First-principles data

formula, system, functional, Bader charge of the reacting Zr at the TS [e], Bader charge of the reacting F at the TS [e], Bader charge of the reacting S at the TS [e], Bader charge of the reacting Cl at the TS [e]
β-ZrF₄(1̄11) slab, "ligand transfer F* + SOCl2 → Cl* + SOFCl, which hands Cl to a top Zr atom (originally bonded to 6 F), surface unit cell of 1.80 nm²", r2SCAN+rVV10, 2.81, -0.64, 2.01, -0.60